First-principles data

Sr3Al2O5Te (P213) by r²SCAN with independent particles and HSE06's gap, at long wavelengths -> long-wave birefringence by independent particles 0.000, long-wave refractive index by independent particles 1.87
TlK2Cl3 (C2/m) by HSE06 -> theoretical least direct gap 4.78 eV, theoretical band gap with spin-orbit coupling 4.04 eV
Sr2GaSbO6 (I4/m) by r²SCAN, averaged at 300 K -> mean hole mass 1.74 mₑ
GeWO4 (C2/c) by an optimally tuned hybrid with spin-orbit coupling -> theoretical band gap 4.2 eV
RbGeCl3 (P21/m) by rev-vdW-DF2 -> energy of formation -1.5 eV per atom
FeLi2O3 (C2/m) by r²SCAN+U -> net moment 0.0 μB per atom
AlLiNa2F6 (Fm-3m) by r²SCAN+rVV10 -> energy of formation -3.4 eV per atom
TaCu2KS4 (Ama2) by r²SCAN+rVV10 -> energy of formation -1.0 eV per atom
AuCN (P6mm) by rev-vdW-DF2 -> energy of formation 0.4 eV per atom
Cu2ZrSi2 (I4/mmm) by r2SCAN -> net moment 0.0 μB per atom
RaBa (Pm-3m) by r2SCAN -> net moment 0.0 μB per atom
Sn2CaF6 (Cmc21) by r²SCAN+rVV10 -> net moment 0.0 μB per atom
Au3KS2 (P63/mmc) by r2SCAN -> electronic permittivity 4.97, lowest optical vibration -33 cm⁻¹, highest vibration at Γ, with the longitudinal shift 351 cm⁻¹
BeCoLaSi2 (I-4m2) by r2SCAN -> theoretical band gap 0.0 eV
ZnTiWO6 (R3), wavelength: 1064 by at 1064 nm, r²SCAN carried to HSE06's gap by Miller's rule -> largest phase-matched effective d at 1064 nm 11.93 pm/V, phase-matched d²/n³ at 1064 nm 12.34 pm²/V², powder's d at 1064 nm 15.52 pm/V, largest d for like polarisations at 1064 nm 22.48 pm/V
InCuGeSe4 (I-4) by r2SCAN -> mean mass of the heavier carrier 0.88 mₑ